Crystal, Space group, Case, Method, Remark, Result
gallium mononitride (GaN), -, "(Mg_{Ga} + F_{i}) complex, charge 0, Cs symmetry, local vibrational mode: the 3rd highest of 6, mostly of atoms other than the defect's F and Mg", RPBE at r2SCAN's lattice, may lie within the host's longitudinal optical band, mode frequency (harmonic) 739 cm⁻¹
alpha-cristobalite SiO2 (101) surface carrying 4.9 × 10¹⁴ single silanols/cm², -, "band of the umbrella of CH3 bonded to N (6 modes per cell) at the reacting site after the step Zn-O-H* + Hf(NMe2)4 → Zn-O-Hf(NMe2)3* + HNMe2 (earlier: ZnMe2 binds at O-H and loses Me as CH4, then H2O replaces the grafted group's Me with OH, releasing CH4), 1.6 nm² cell", rev-vdW-DF2, such values missed their lab check in r2SCAN+rVV10; the product may have lower forms, harmonic vibrational frequency (intensity-weighted average) 1411 cm⁻¹
hexagonal La2O3, P-3m1, "Hf on La's site next to Si on La's site, charge +2, at a 4-fold site of O, C1 but nearly Cs symmetry, further mode above the host's phonon bands: the only one, largest on an O with 1 Hf, 3 La and 4 O as neighbours", r²SCAN, -, mode frequency (harmonic) 598 cm⁻¹
Rh(111) (clean), -, "band of the rock of CH3 bonded to Al (mixed with the Al-C stretch of CH3 bonded to Al; 2 modes per cell) at the reacting site before the step Cl* + AlMe2* → AlMe2Cl (earlier: AlMe2Cl monomer dissociates at its bond to Cl), 1.0 nm² cell", GGA-PBEsol, such values missed their lab check in r2SCAN+rVV10, harmonic vibrational frequency (intensity-weighted average) 637 cm⁻¹